BN in F-43m, substitutional Ta on the B site, neutral defect with 2 unpaired electrons / DFT (r2SCAN) / on-site force constant of Ta (in any direction) 35.9 eV/Å²